DFT results

Formula; Symmetry; System; Functional; Result
monoclinic Na2MgGeO4; No. 12; -; DFT (PBEsol); "density 4.154 g/cm³; mean distance to the nearest neighbour 2.046 Å; lattice constant a 10.84 Å; lattice constant b 2.991 Å; lattice constant c 5.184 Å; β of the conventional cell 100.1 °"
tetragonal Bi4O4TeS; No. 123; (1+1) SL; DFT (PBE); "density 8.994 g/cm³; mean distance to the nearest neighbour 2.549 Å; lattice constant a 3.945 Å; lattice constant c 12.57 Å; mean distance from Te to its 22 nearest neighbours 3.775 Å; mean distance from S to its 22 nearest neighbours 3.606 Å"